DFT results

[HSE06] GeC, two-dimensional crystal, two layers, turned 180°, C over C: IP = 5.07 eV
[LDA] CdCl2, sheet: IP = 8.01 eV
[PBE+SOC] GeSb2S4, two-dimensional crystal (remark: doubtful): IP = 5.06 eV
[PBEsol+D3(BJ)] SnS2 (tin sulfide), two-dimensional crystal, two layers, parallel, S over Sn: IP = 7.04 eV
[LDA] InGaS2 (indium gallium sulfide), two-dimensional crystal, two layers, parallel, S over S (remark: doubtful): IP = 6.47 eV
[r2SCAN+rVV10] Ga2TeSe, two-dimensional crystal, two layers, turned 180°, Te over a hollow (remark: doubtful): IP = 5.70 eV
[HSE06@PBE] Bi2SeTe2, two-dimensional crystal, two layers, turned 180°, Te over Se (remark: doubtful): IP = 6.01 eV
[PBE+D3(BJ)] InTe (indium telluride), two-dimensional crystal, two layers, turned 180°, Te over Te: IP = 5.17 eV
[PBE0@PBE] BiSbSe2Te, two-dimensional crystal, two layers, parallel, Se over Te: IP = 5.75 eV
[r2SCAN+rVV10] SnBiSbTe4, two-dimensional crystal, two layers, parallel, Te over Bi (remark: doubtful): IP = 5.14 eV
[LDA] PbCl2 (lead chloride), two-dimensional crystal, two layers, parallel, Cl over Cl: IP = 7.23 eV
[HSE06@PBE] MoTe2 (molybdenum telluride), two-dimensional crystal, two layers, turned 180°, Te over Te (remark: doubtful: the step to a band edge, which was taken from another method's bands, may not hold here): IP = 4.98 eV
[r2SCAN+D3(BJ)+SOC] WSSe, two-dimensional crystal, two layers, parallel, S over a hollow (remark: doubtful): IP = 4.27 eV
[RPBE+D3] Bi2Te3 (bismuth telluride), two-dimensional crystal: IP = 5.28 eV
[PBE+D3(BJ)] GaTe (gallium telluride), two-dimensional crystal: IP = 5.33 eV
[HSE06] GaSe (gallium selenide), two-dimensional crystal, two layers, turned 180°, Se over a hollow: IP = 5.91 eV